DFT results

optB86b-vdW on r2SCAN geometries predicts that Ti incorporated on the Ru sublattice (Ti_Ru) in cubic RuAl (ruthenium aluminide) (Pm-3m) (rich limits from the elemental reference phases or the onset of spontaneous vacancy formation, neglecting secondary compound phases) (remark: not checked against measurements) has a solution energy of Ti under Ru-rich conditions, relative to bulk Ti of 0.06 eV and a solution energy of Ti under Al-rich conditions, relative to bulk Ti of -1.20 eV. r2SCAN gives Au on Al's site in NiAl (Pm-3m) (rich limits set by the pure elements or spontaneous vacancies, ignoring other compounds) (remark: not checked against measurements) a solution energy of Au under Ni-rich conditions, relative to bulk Au of 0.17 eV and a solution energy of Au under Al-rich conditions, relative to bulk Au of 1.23 eV.